{"compound": "ordered Si0.5Ge0.5", "space_group": "P6_3/mmc", "method": "RPBE", "remark": "doubtful: it includes the strain energy of another functional's geometry", "structural energy difference relative to the Imm2 form [meV per atom]": 351.5}